{"compound": "rhombohedral CdHgSeTe", "space_group": "R3m, #160", "system": "(0001) biaxial strain, ε = +1%", "method": "Stillinger-Weber (force field)", "remark": "without LO-TO splitting", "highest zone-center phonon [cm⁻¹]": 238}
{"compound": "tetragonal SnSi2Ge3", "space_group": "I-4m2, #119", "system": "(001) biaxial strain, ε = +3%", "method": "DFT (PBE)", "remark": "doubtful", "energy relative to the unstrained cell [meV/atom]": 14.49}
{"compound": "rhombohedral In4Ga3As7", "space_group": "R3m, #160", "system": "R3m ordering, 14% unlike pairs", "method": "DFT (PBE)", "formation energy [eV per atom]": -0.26}
{"compound": "rhombohedral Rb2Cs2PCl", "space_group": "R-3m, #166", "method": "DFT (PBE)", "bulk modulus [GPa]": 8}